Crystal & System & Functional & Remark & Maximum of the total ionization cross section σ$_{ion}$(E) for electron collisions [Å²] & Position of the maximum in the electron ionisation cross-section [eV] \\
\hline
gaseous NbCl4(SMe) & name: tetrachloro(methanethiolato)niobium & binary-encounter-Bethe (BEB) theory on Hartree-Fock orbitals with an ωB97M-V threshold & not checked against measurements; Hartree-Fock's electronic state may differ from DFT's & 21.7 & 72 \\